| formula | symmetry | case | method | remark | defect formation energy [eV] |
|---|---|---|---|---|---|
| ordered Sn0.25Ge0.75 | No. 122 | neutral interstitial H atom (H_{i}), supercell of 32 atoms, under germanium-rich conditions | DFT-HSE06 | doubtful: it includes the strain energy of another functional's geometry | 1.6 |
| Cs2K2ZnSb2 | No. 166 | neutral Sb antisite on the Zn site (SbZn), 28-atom simulation cell, with respect to the elemental phases | vdW-DF-C09 | doubtful: it includes the strain energy of another functional's geometry | 0.1 |
| Na2AgAsS4 | No. 82 | neutral S antisite on the Ag site (SAg), 32-atom simulation cell, with respect to the elemental phases | DFT-PBEsol | - | 1.1 |
| Y3RhSi3 | No. 2 | neutral Y self-interstitial (Y_{i}), 28-atom simulation cell, with respect to the elemental phases | PET-OMat-S (machine-learned potential) | - | 4.2 |
| RhAgP2O8 | No. 12 | neutral vacant O site (VO) (site 2 of 3), 36-atom simulation cell, with respect to the elemental phases | DFT-r2SCAN | doubtful: it includes the strain energy of another functional's geometry | 2.9 |
| Zr2PtPd5 | No. 55 | neutral vacant Zr site (VZr), 32-atom simulation cell, with respect to the elemental phases | DFT-r2SCAN | - | 3.3 |
| Ti4RuNi3Si4 | Pm | neutral Si vacancy (site 4 of 4), 24-atom cell, from the pure elements | DFT-HSE06 | doubtful: it includes the strain energy of another functional's geometry | 3.8 |
| Sn4GeSi9 | No. 8 | neutral interstitial O atom (O_{i}), 42-atom simulation cell, with respect to the elemental phases | DFT-HSE06 | doubtful: it includes the strain energy of another functional's geometry | -2.6 |
| Sc4Rh2PtGa | No. 166 | neutral vacant Sc site (VSc) (14-fold site), 32-atom simulation cell, with respect to the elemental phases | r2SCAN+SOC | - | 1.9 |
| Pt2SSe3 | - | neutral Pt-on-Se antisite (site 1 of 2) in a sheet, 24-atom cell, from the pure elements | DFT-PBEsol | - | 2.3 |
| ZrGe2Si3N8 | Imm2 | neutral N vacancy (next to 1 Ge, 2 Si and 1 Zr), 28-atom cell, from the pure elements | DFT-PBEsol | - | 3.0 |
| InCrGaF6 | No. 5 | neutral vacant F site (VF) (site 1 of 3), 27-atom simulation cell, with respect to the elemental phases | DFT-r2SCAN | - | 4.2 |